Calculated properties

SCAN gives HfZr$_{4}$O$_{10}$ (I4/mmm) (-1.5% biaxial strain in the (001) plane) an electron effective mass m* of 0.78 m0.
DFT (r2SCAN) predicts that YSc$_{2}$Ga$_{3}$N$_{6}$ (Cm) has a mean atomic volume of 11 Å³/atom.
PBE+U predicts that CoZnO$_{2}$ (Cm) (-2.25% biaxial strain in the (001) plane) has a total magnetic moment per atom of 0.0 μB/atom.
DFT-PBEsol gives Li2TaNbO6 (I4mm) (+1.5% biaxial strain in the (001) plane, other dimensions held) a strain energy E$_{s}$ of 6.195 meV/atom and a mean in-plane stress σ$_{∥}$ (positive = tensile) of 5.247 GPa.